Calculated properties

| formula | symmetry | case | measured | theory | remark | result |
|---|---|---|---|---|---|---|
| Ta₆In₅ | #194 | - | - | r²SCAN | - | density of states within about 0.4 eV of the Fermi level 0.451 states/eV per atom |
| GeSiO4 | P21/c | (001) surface, 7.1 Å film | - | r²SCAN | - | electron affinity 3.91 eV |
| AgPb₃ | #225 | - | - | rSCAN | doubtful: the cell and its end members may not have kept one structure | energy of mixing from Pb and Ag in the Im-3m structure 129.8 meV/atom |
| BaSr₃Zr₂Sn₂O₁₂ | #107 | - | - | PBEsol | - | highest zone-centre vibration of the computed cell 842.6 cm⁻¹ |
| Mg₃B₂O₆ | #58 | copper substitutional on magnesium (site 2 of 2), 1/12 substitution | - | PBEsol | - | net spin moment of the cell 1 μB; largest spin moment on one atom 0.577 μB |
| (001) cubic zirconium monocarbide surface | - | 14.1-Å-thick slab | ZrC (Fm-3m): mean surface energy = 0.9 J/m² | PBEsol | doubtful: it includes the strain energy of another functional's geometry | surface energy 1.82 J/m2 |
| L12 YPt₃ | - | neutral platinum-site vacancy, 32-atom simulation cell | - | PBE | - | density of states within about 0.4 eV of the Fermi level 0.562 states/eV per atom |
| rutile germanium oxide | - | - | band gap = 4.68 eV (rutile) | LDA | - | calculated band gap 1.86 eV |